Calculated properties

Task: estimate the r²SCAN+rVV10 result for a two-dimensional structure of Ta2W2MoS10.
Answer: ionisation energy 5.94 eV

Task: estimate the GGA-PBEsol result for tetragonal PdPt3Au2Zn2 (No. 107).
Answer: E_form -0.29 eV per atom

Q: What does HSE give for the (010) surface plane of monoclinic Tl5F3Br2 (No. 12) (8.6 Å film) (remark: doubtful: it includes the strain energy of another functional's geometry)?
A: The γ_surf is 0.04 J m-2.

Task: estimate the GGA-PBEsol result for the (100) surface of GdCuO3 (Pnma) (12.5 Å film).
Answer: largest single-site spin moment (m_max) 6.869 μ_B

Q: What does LDA give for neutral antisite In on the Y sublattice (In_Y) in cubic YIn3N4 (No. 221) (32-atom cell, from the pure elements) (remark: doubtful: it includes the strain energy of another functional's geometry)?
A: The formation energy E_f is 3.79 eV.

Task: estimate the PBEsol+DMFT result for tetragonal Na2FeGeS4 (No. 82).
Answer: maximum long-time d-shell magnetic moment in the paramagnetic phase 3.758 μ_B and highest instantaneous on-site magnetic moment of the d electrons 3.803 μ_B

Task: estimate the GGA-PBEsol result for rhombohedral In4Al2P3SbAs2 (No. 146).
Answer: volume 25.8 A^3/atom

Q: What does GGA-PBEsol give for a neutral vacancy on the Ga sublattice (V_Ga) (site 1 of 3) in tetragonal Y2RuNi3Ga4 (No. 115) (30-atom cell, from the pure elements)?
A: The formation energy E_f is 1.46 eV.

Q: What does HSE give for tetragonal Sc2Ru4GaAl (No. 123)?
A: The electronic density of states near the Fermi level (within about 0.4 eV) is 0.718 states/eV per atom.

Q: What does r²SCAN give for cubic Ra2LaOsO6 (No. 225) (remark: not the ground state)?
A: The largest single-site spin moment (m_max) is 1.622 μ_B.

Q: What does PET-MAD-S 1.6 (machine-learned potential) give for orthorhombic Cs4Mg2Pb2AsP3 (No. 42)?
A: The E_form is -0.48 eV per atom.

Q: What does r²SCAN give for rhombohedral LaYSeS (No. 160)?
A: The lattice parameter along the a axis is 4.082 Å and the c lattice constant is 20.54 Å.

Task: estimate the HSE result for the (101) surface plane of tetragonal Nb4ZnSi (No. 124) (3.9 Å film).
Answer: electronic density of states near the Fermi level (within about 0.2 eV) 0.461 states/eV per atom

Task: estimate the BLYP result for a neutral Mg interstitial in Mg3Cd3S4Te2 (Cm) (36-atom cell) (remark: doubtful: a label or description may not fit the structure that was computed).
Answer: calculated largest spacing between adjacent energy levels near the Fermi level 0.393 eV and calculated E_gap (HOMO-LUMO) 0.000 eV

Task: estimate the r²SCAN result for a neutral vacancy on the Ag sublattice (V_Ag) in rhombohedral MgAg3Ga3 (No. 148) (28-atom cell).
Answer: electronic density of states near the Fermi level (within about 0.4 eV) 0.255 states/eV per atom

Task: estimate the r²SCAN+SOC result for the (110) surface plane of tetragonal TiMo2 (No. 139) (4.4 Å film).
Answer: workfunction 4.49 eV

Q: What does WC give for the (001) surface plane of tetragonal ordered PbS0.2Se0.8 (No. 87) (12.1 Å film) (remark: doubtful: it includes the strain energy of another functional's geometry)?
A: The γ_surf is 0.31 J m-2.

Q: What does r²SCAN+D3(BJ) give for the (100) surface of HfSnGe2O8 (Imm2) (9.8 Å film)?
A: The γ_surf is 1.31 J m-2.

Q: What does r²SCANh give for trigonal ScAl2In3N6 (No. 157) (remark: doubtful: it includes the strain energy of another functional's geometry)?
A: The enthalpy of mixing ΔH_mix from the P3m1 end members AlInN2 and ScInN2 is -13.52 meV per atom.

Task: estimate the PBEsol+D3(BJ) result for the (100) surface of MgLa2SiO6 (I4/m) (5.4 Å film).
Answer: conduction band minimum below the vacuum level 1.74 eV

Task: estimate the r²SCAN+D3(BJ)-ATM result for the (010) surface plane of orthorhombic La2InGe (No. 38) (6.9 Å film) (remark: doubtful: the cell's symmetry or starting geometry may have kept it from a lower structure).
Answer: γ_surf 1.26 J m-2

Q: What does MS-B86bl give for neutral antisite Ge on the Ga sublattice (Ge_Ga) in trigonal Ca3Pd2Ga3Ge (No. 157) (27-atom cell)?
A: The electronic density of states near the Fermi level (within about 0.4 eV) is 0.379 states/eV per atom.

Q: What does r²SCANh give for monoclinic Mg2Zn3S4O (No. 5)?
A: The volume is 18.5 A^3/atom.

Task: estimate the HSE result for a Cu dopant on a Pd site (Cu_Pd) in tetragonal Sc4Ru3Pd (No. 123) (1 in 4).
Answer: electronic density of states near the Fermi level (within about 0.4 eV) 0.385 states/eV per atom